Computed values

r2SCAN meta-GGA gives substitutional Ti_Hf in a Mo(110)/m-HfO2(010)/Mo(110) stack with 5.6 excess O atoms per nm² (interface 2, m-HfO2 side, 10.5 Å from the electrode's surface plane, site bonded to 7 O, 9.4×10¹³ /cm²) (remark: one site in one model) a length of the Ti atom's shortest bond, to O of 1.940 Å.